Crystal & Symmetry & System & Functional & Remark & Result \\
\hline
the reaction Hf(NH3)Br3* → Hf(HBr)(NH2)Br2* on Hf/N-terminated HfN(100) & - & - & rev-vdW-DF2 & - & breaking N-H bond distance at the TS 2.19 Å; transition-state Br–H distance for the bond being formed 1.46 Å; magnitude of the imaginary frequency at the transition state in the rigid-slab approximation 313 cm⁻¹; Q$_{ads}$^TS (Bader, net) -0.52 e; change in forward activation energy on including zero-point energy -0.17 eV \\
inward diffusion of B at the Al/Co-terminated CoAl(110) surface & - & 1.5 B atoms/nm², from its most stable site on the surface to that up to 2.15 Å deep & BEEF-vdW + harmonic transition-state theory on rescaled rev-vdW-DF2 geometries and vibrations & not checked against measurements & log₁₀ rate constant (s⁻¹) at 200 °C -3.7; log₁₀ rate constant (s⁻¹) at 300 °C -0.8; log₁₀ rate constant (s⁻¹) at 400 °C 1.2 \\
β-Ga$_{2}$O$_{3}$ & - & defect pair of substitutional calcium on the gallium site and substitutional zirconium on the gallium site, charge +1, spin 1/2, on the Ga site with 6 O at a mean 2.00 Å and the Ga site with 6 O at a mean 2.00 Å, about C1 symmetry, nucleus: Ga with 6 O at 1.93 to 2.07 Å, 2.07 Å from the atom with the most spin & DD-PBE0 on HSE06 geometries & - & ⁶⁹Ga nuclear quadrupole coupling eQV_zz/h 15.3 MHz; net spin within the atom's Voronoi cell -0.005 electrons \\
Si dangling bond (backed by two Si and one Ge) with added Cl near the interface of HfO2/SiO2 on Si0.5Ge0.5(001) strained to Si & - & 0.6 Å into the Si0.5Ge0.5 from interface 1, the upper (001) face of Si0.5Ge0.5 against SiO2 & r²SCAN & one site in one model; the site was built around H, so may be tight; a lower structure may be missing; not checked against measurements & reaction energy ΔE of passivation by atom exchange with Cl$_{2}$ molecules, for a Fermi level in the middle of the Si$_{0.5}$Ge$_{0.5}$ band gap (ΔE < 0 if exothermic) -2.74 eV; passivation reaction energy (negative if exothermic) from HCl, releasing 1/2 H$_{2}$, Fermi level at mid-gap of Si$_{0.5}$Ge$_{0.5}$ -1.77 eV \\
zinc-blende SiGe & - & defect pair of substitutional carbon on the silicon site and interstitial hydrogen, an ordered alloy, net spin 0 μB at charge +1 and 1 μB at charge 0 & DD-r2SCAN & the same atoms are lower as another defect; such values missed their lab check & lattice relaxation energy in charge state +1, starting from the relaxed structure of charge state 0 0.12 eV; Huang–Rhys S of the final charge state +1 after a vertical transition at the geometry of charge state 0 5.8; accepting-mode phonon energy ħΩ for charge state +1, along the +1/0 configuration coordinate 20 meV; lattice relaxation energy in charge state 0, starting from the relaxed structure of charge state +1 0.09 eV; Huang–Rhys S of the final charge state 0 after a vertical transition at the geometry of charge state +1 5.2; accepting-mode phonon energy ħΩ for charge state 0, along the +1/0 configuration coordinate 18 meV \\
Si2 Ti1 & Fddd & iridium atoms randomly occupying titanium lattice sites, 11.9 per 100 lattice sites, or 36% of the Ti sites & PBEsol & a cell changed shape, which a film might not allow & typical nearest-neighbor distance d(Ir–Ir) 3.54 Å; typical distance d(Ir–Ti) to the closest Ti atom 3.03 Å; typical distance d(Ir–Si) to the closest Si atom 2.45 Å; typical nearest-neighbor distance d(Ti–Ti) 3.15 Å; typical distance d(Ti–Si) to the closest Si atom 2.53 Å; typical nearest-neighbor distance d(Si–Si) 2.48 Å \\
ZrO$_{2}$(-111) (monoclinic, hydroxylated, bridging OH at 4.5 nm⁻²) & - & surface O atom (bonded to 3 Zr, and to Cl of the adsorbate; 0.9 Å below the adsorbate-free surface's top heavy atom) beside intact adsorbed ClF3, coverage 0.75 per nm² & r2SCAN on r2SCAN+rVV10 geometries & at best metastable, as a reacted form is lower & O Bader charge (ground state) -1.09 e; net Bader charge of the core-ionized oxygen atom, core-hole charge included -0.72 e \\
α-cristobalite SiO2(101) with 4.9 single silanols per nm² & - & band of the O-H stretch of OH bonded to Si (one mode per cell) at the reacting site before the step O-SiMe3* + SiH2Cl2 → O-SiH2Cl* + SiMe3Cl (earlier: SiMe3(NMe2) binds at O-H and loses NMe2 as HNMe2), 1.6 nm² cell & PBEsol & not checked against measurements & integrated IR absorption intensity per cell, polarised along the surface normal 30 km/mol \\
Al1 Ru1 & Pm-3m & germanium diffusion via vacancies, starting from Ge on Ru's site and a vacancy of Ru, whose lowest pair has Ge moved to Al's site & optB86b-vdW on r2SCAN geometries & the same calculation in r2SCAN missed its lab check; an upper bound & E$_{a}$ for diffusion at constant c$_{v}$ 1.73 eV \\
interstitial O at the Σ5 (210)[001] symmetric tilt grain boundary in L12 Al3Sc & - & one solute atom per 1.12 nm² & PBEsol & not checked against measurements & Rice-Wang ΔW$_{sep}$ per solute, most favorable free-surface site on either side of the fracture (< 0 embrittling) -0.89 eV \\
reaction Mo(CH2CHCH2)Cp(CO)2* → MoCp(CO)2* + CH2CHCH2* on Mo(321) precovered with 1.8 (Cp) per nm² & - & 1.67 nm² cell & rev-vdW-DF2 & the barrier may be far too high, as the path may not begin at the reactant's lowest pose; DFT didn't follow the whole path & breaking Mo-C bond distance at the TS 3.64 Å; magnitude of the imaginary frequency at the transition state in the rigid-slab approximation 107 cm⁻¹; Q$_{ads}$^TS (Bader, net) -3.07 e; change in forward activation energy on including zero-point energy 0.01 eV \\
Hf1 O4 Zr1 & Pc & defect pair of substitutional strontium on the hafnium site and an oxygen vacancy defect, polar orthorhombic phase, Hf and Zr in alternate (001) planes, charge +1, spin 1/2, on the O site with 2 Hf and 1 Zr at a mean 2.11 Å, about C1 symmetry, nucleus: Zr with 7 O at 2.07 to 2.26 Å, 2.07 Å from the atom with the most spin & DD-PBE0 on HSE06 geometries & this charge is never the stable one & C$_{Q}$(⁹¹Zr) -26.4 MHz; net spin within the atom's Voronoi cell -0.006 electrons \\
corundum (Al$_{2}$O$_{3}$) & - & defect pair of substitutional carbon on the oxygen site and substitutional magnesium on the aluminum site, charge +1 & r²SCAN & - & average Bader charge of 2 O atoms 2.8 Å from the defect center -1.67 e; atoms-in-molecules (AIM) charge of one aluminum atom 2.8 Å from the defect's center 2.49 e; atoms-in-molecules (AIM) charge of one oxygen atom 3.0 Å from the defect's center -1.67 e; atoms-in-molecules (AIM) charge of one oxygen atom 3.1 Å from the defect's center -1.66 e; atoms-in-molecules (AIM) charge of one aluminum atom 3.2 Å from the defect's center 2.51 e; atoms-in-molecules (AIM) charge of one oxygen atom 3.3 Å from the defect's center -1.67 e \\
(100)-oriented LiF surface & - & ligand transfer F* + SiHCl(CH3)2 → H* + SiFCl(CH3)2, which hands H to a top Li atom (originally bonded to 5 F), 1.18 nm² cell & r2SCAN+rVV10 & not checked against measurements; a surface atom is also pulled from its site; the product has a lower form & reaction energy from the separated reactants to the separated products 3.19 eV; E$_{des}$ of the gaseous product 0.85 eV \\
the fifth intermediate in the aqueous cleavage of the Si-N bond of Si(NH2)2(OH)-N(SiH3)2 (a cluster model of silicon nitride) by two HF & - & 3 further explicit waters, etchant at 1 mol/L, its parts already together, associative path; at this point: adduct & B3LYP-D4/C-PCM & - & Si–N distance to the leaving group 2.071 Å \\
clean Cu(110) & - & ordered monolayer of the thiol C12H26S (R-SH → RS* + ½ H2, R = dodecyl), 5.58 molecules per nm², 1 per cell & r2SCAN+rVV10 on rev-vdW-DF2 geometries & this kind of calculation missed its lab check; without the metal adatoms that real thiolates bind; such changes were mostly too negative; a thicker slab binds a little more weakly & Φ$_{coated}$ − Φ$_{uncoated}$ -0.66 eV \\
interstitial O close to the interface of Al$_{2}$O$_{3}$ on the Ga-terminated (001) surface of GaAs & - & 6.2 Å into the amorphous Al2O3 from interface 1, the upper cation-terminated (001) face of GaAs against Al2O3, bonded to 1 Al + 1 O at charge 0, bonded to 3 Al at charge -2 & HSE06 & one site in one model; the defect moves or rebonds away from this site; its depth differs with its charge & net spin magnetic moment in charge state -2 0.00 μ_B; d(O–Al), shortest bond of the O atom, q = -2 1.710 Å; net atomic charge on the O atom from IAO population analysis, charge state -2 -0.89 e \\
amorphous In-Ga-Zn oxide (In:Ga:Zn = 3:2:1) & - & O atom (bonded to 4 In; 3.80 Å from the defect) at an O vacancy holding one H (charge -1; as H on metal; the missing O was bonded to 4 In; nearest metals In at 1.9 Å, In at 2.1 Å, In at 2.4 Å, In at 2.9 Å and Ga at 3.5 Å) & r²SCAN & not checked against measurements; a learned potential made the glass; it may ionize in a larger cell; metals trap two of the electrons, and in HSE06 such forms are almost never as stable as charge +1; without the cell's charged background, about 0.2 eV higher per unit of positive charge; with the core hole its sign may differ & initial-state O 1s core-level binding energy shift relative to the O average in the defect-free film -0.12 eV; ΔE$_{B}$(O 1s, initial state) with respect to the same site in the defect-free cell -0.12 eV \\
bare TiN(100) & - & intact adsorbed TiF4, coverage 0.86 per nm² & r2SCAN on r2SCAN+rVV10 geometries & - & work function Φ of the adsorbate/substrate system 3.39 eV \\
gas-phase conversion of TaF$_{5}$ to TaBrF$_{4}$ via protonolysis by HBr with release of HF & - & - & r2SCAN-D4//ωB97X-D3(BJ) & the same calculation in ωB97M-V missed its lab check on activation energies; the saddle lies below the separated products & enthalpic barrier at 298 K from infinitely separated reactants along the singlet reaction path 9.3 kJ/mol \\
ZrN(100), initially unterminated, after 7.2 N/nm² were exchanged for 3 F each & - & 0.84 nm² cell & r2SCAN+rVV10 & a rebuilt layer, which a real surface needn't reach; from a provisional projection & mean ICOHP in the starting surface of the zirconium–nitrogen back bonds that remain intact, surface Zr subsequently bonded to 1 added F -3.19 eV; mean ICOHP of the intact Zr–N back bonds after modification, for surface Zr bonded to 1 added F -3.57 eV \\
rutile MgF$_{2}$ & - & interstitial iron & r²SCAN & the guest may have taken a host atom's site & r$_{min}$(Fe–F), charge state q = -1 2.15 Å \\
B2 Nb1 & P6/mmm & zirconium diffusion via vacancies, on Nb's site, paired with a vacancy of Nb & r²SCAN & not checked against measurements; the ideal crystal is unstable in this method; activation energies built on it missed their lab check & migration barrier within the (001) plane 6.10 eV; upper bound on the barrier to 3D long-range migration, E$_{m}$ 9.41 eV; highest transition-state energy among the impurity hops, referenced to the ground-state impurity–vacancy complex 6.10 eV \\
fluorinated wurtzite ZnO(10-10), with 11.9 F per nm² & - & C atom (in CH3; bonded to 3 H, and to Zn of the surface) of reacted GaMe3 (split into C2H6Ga (on F and O) and CH3 (on Zn)), coverage 0.75 per nm² & r2SCAN on r2SCAN+rVV10 geometries & the surface is metastable, as it has a lower form; other products may be lower & C Bader charge (ground state) -0.31 e; net Bader charge of the core-ionized carbon atom, core-hole charge included -1.19 e; adsorbate Bader electron gain in the core-hole state (overstates charge transfer) 0.46 \\
a-InGaZnO (In:Ga:Zn = 4:1:1) & - & O atom (neighbours Ga at 1.81 Å (which has 4 O), Zn at 1.96 Å (4 O), In at 2.11 Å (6 O)), defect-free, quenched sample 7, rearranged to a lower form, 1 eV broadening, energy scale calibrated to ZnO's measured peak & LAK with a full core hole on r2SCAN geometries & not checked against measurements; a learned potential made the glass & O K-edge XAS peak cross-section (1st of 2 peaks) 0.88 Mb; O K-edge absorption cross section at the 2nd of 2 peaks 0.95 Mb \\
alpha-quartz GeO$_{2}$ & - & substitutional hafnium on the germanium site, charge +1, spin 1/2, about C1 symmetry, nucleus: Ge with 4 O at 1.71 to 1.85 Å, 1.85 Å from the atom with the most spin & DD-PBE0 on HSE06 geometries & - & C$_{Q}$(⁷³Ge) -67.7 MHz; net spin within the atom's Voronoi cell -0.009 electrons \\
clean Pd(111) & - & O atom (in OH; bonded to H, and to Pd of the surface; accepting an H bond from O) of reacted H2O2 (split into 2 × OH (on Pd)), coverage 0.95 per nm² & r2SCAN ΔSCF on r2SCAN+rVV10 geometries & not checked against measurements; other products may be lower & O 1s core-level shift relative to O bonded to H and O in gas-phase H$_{2}$O$_{2}$ (adsorbate-free surface's work function added) -6.12 eV; initial-state part of the O 1s shift (relative to O bonded to H and O in gaseous H2O2, after adding the adsorbate-free surface's work function) -1.50 eV; final-state (screening) part of the O 1s shift (relative to O bonded to H and O in gaseous H2O2, after adding the adsorbate-free surface's work function) -4.62 eV \\
beta-Si$_{3}$N$_{4}$ & - & defect pair of substitutional carbon on the silicon site and substitutional carbon on the silicon site, net spin 1 μB at charge -1 and 0 μB at charge -2, in a metastable form at charge -2 & r²SCAN & one charge is never the lowest (negative U); from an extrapolated curve; such barriers missed their lab check, and real ones can be far lower & classical barrier for hole capture at charge state -2 (configuration-coordinate diagram) 1.78 eV \\
4H-SiC & - & defect pair of substitutional boron on the silicon site and substitutional boron on the silicon site, 4H polytype, charge -1, C1 symmetry, local vibrational mode: the highest of 5, mostly of atoms other than the defect's B and B, in a phonon gap & r²SCAN & its lab check passed, but had no case like this & harmonic frequency shift Δω of the defect with a ¹⁰B–¹⁰B pair relative to ¹¹B–¹¹B 0.9 cm⁻¹; change in harmonic vibrational frequency when carbon-13 replaces one carbon-12 atom 1.65 Å from the defect's boron -7.0 cm⁻¹ \\
reaction NH$_{3}$* → NH$_{2}$* + H* on Ru(10-15) precovered with 1.2 DMBD per nm² & - & 1.69 nm² cell, dmbd: 2,3-dimethylbutadiene & rev-vdW-DF2 & this method missed its lab check on clean surfaces' barriers & barrier height from the adsorbed reactant to the transition state 0.74 eV; transition-state energy relative to the separately adsorbed products 1.47 eV \\
free-standing (100) slab of antipolar orthorhombic (Pbca) HfO$_{2}$ with 7 cation layers & - & indexed on a 10.0 × 5.2 × 5.0 Å cell, bare & r2SCAN+rVV10 & not checked against measurements & magnitude of the vacuum-level offset between the two faces 0.18 eV \\
Mo5Si3 & I4/mcm & W5Si3-type structure, in shear on (010) along [001], other stresses relaxed & RPBE & the same calculation in r2SCAN missed its lab check & theoretical shear strength at the first true-stress peak 15.5 GPa \\